Simulation summary

Ti2FeNi (Fm-3m) / r²SCAN / volume: 13 Å3/atom
Ba3SiO3 (Cmcm) / r²SCAN / volume: 22 Å3/atom
Co2NbSn (I4/mmm) / r²SCAN / density: 9.46 g cm⁻³ / cohesive energy E_c: 4.87 eV atom⁻¹; vs measured: Co2NbSn (AlCu2Mn type, Fm-3m): density = 9.43 g/cm³ (X-ray density)
Sr4CrOsTc2O12 (Cm) / r²SCAN / density: 6.41 g cm⁻³